First-principles data

r2SCAN predicts that BiSb3 in R-3m has a shear modulus of elasticity of 19 GPa and an E-modulus of 48 GPa. r2SCAN+rVV10 predicts that tetragonal Be₃SiAs₂Po₂ in No. 115 has an incompressibility of 67 GPa. r2SCAN gives the (110) surface of ZnAl2SnN4 in I-4 (remark: may be polar) a surface formation energy of 2.28 J/m^2. r2SCAN+rVV10 gives orthorhombic BaPdF₄ in No. 36 a crystallographic density D_x of 5.54 g/cc, an energy above the convex hull of competing phases of 1 meV per atom and an atomization energy per atom of 4.51 eV/atom. In the lab, BaPdF4 (KBrF4 type, I4/mcm) shows a density of 5.17 g/cm³ (pycnometry).